DFT results

We ran DFT-HSE06 on Sr4Pb4FeGa3V4O24 (#215) and found that its ΔEf is -2.1 eV atom⁻¹.